Simulation summary

We ran rev-vdW-DF2 on Ni(iPr-amd)2(ads) → Ni(CH3CH(CH2)NC(CH3)NCH(CH3)CH3)(iPr-amd)(ads) + H(ads) on CH3-precovered (2.4 per nm²) Al/Ni-terminated NiAl(110) (1.64 nm² cell, iPr-amd: N,N'-diisopropylacetamidinate) (remark: DFT didn't follow the whole path) and found that its net Bader charge of the adsorbate at the transition state is -1.59 e.